Computed values

Rh on Mg's site in MgZnSe2 (P-4m2) (an ordered alloy) was studied in HSE, where its nearest-neighbour Rh–Se distance, charge state +2 equals 2.38 Å, its displacement of Rh from the lattice site in charge state +2 equals 0.02 Å, its nearest-neighbour Rh–Se distance, charge state +1 equals 2.41 Å, its displacement of Rh from the lattice site in charge state +1 equals 0.02 Å, its nearest-neighbour Rh–Se distance, charge state 0 equals 2.49 Å and its displacement of Rh from the lattice site in charge state 0 equals 0.01 Å.